We ran r2SCAN + dilute-defect thermodynamics on Mo on Al's site in Al5Mo in R-3c (the 18e Al site) (remark: not checked against measurements) and found that its effective defect formation energy in the stoichiometric compound at low temperature is 2.39 eV.